According to HSE06+D3(BJ), 1T-TiS2 (P-3m1) (-2% uniaxial strain along [11-20]) has a lowest optical phonon at the zone centre (negative if imaginary) of 141.8 cm⁻¹.